HSE06 on r2SCAN geometries gives a Zn atom (bonded to 4 O; 3.64 Å from the defect) at an O vacancy holding one H (charge +1; as H on metal; the missing O was bonded to 1 Ga and 2 Zn; nearest metals Ga at 1.7 Å, Zn at 1.8 Å, Zn at 2.4 Å, Zn at 3.3 Å and Zn at 3.4 Å) in low-density a-InGaZnO₄ (ρ = 5.53 g/cm³) (remark: such values missed their lab check; a learned potential made the glass) a C_Q(⁶⁷Zn) of 24.2 MHz.